Simulation summary

We ran r²SCAN on HSE06 geometries on the complex formed by a chlorine atom occupying a carbon lattice site and a vanadium atom occupying a silicon lattice site in 4H-silicon carbide (4H polytype, charge +3, spin 1/2, on the quasi-cubic site of C and the quasi-cubic site of Si, about Cs symmetry, nucleus: Si with 4 C at 1.85 to 1.94 Å and 1 V at 2.62 Å, 2.62 Å from the atom with the most spin, mean of 2 alike) (remark: the isotropic part lacks core polarization) and found that its isotropic ²⁹Si hyperfine parameter A_iso is -25.3 MHz and its ²⁹Si dipolar hyperfine coupling T (A∥ = a_iso + 2T) is -1.14 MHz. When the selenium-oxygen pair (Se_Si–O_i) in silicon (Si) (charge +1, spin 1/2, about Cs symmetry, nucleus: Si with 1 O at 1.60 Å, 2 Si at 2.32 Å and 1 Se at 2.44 Å, 4.09 Å from the atom with the most spin) is calculated with r²SCAN on HSE06 geometries (remark: probably depends on the cell's size; the isotropic part lacks core polarization), the isotropic ²⁹Si hyperfine parameter A_iso is -20.7 MHz and the ²⁹Si dipolar hyperfine coupling T (A∥ = a_iso + 2T) is -6.06 MHz.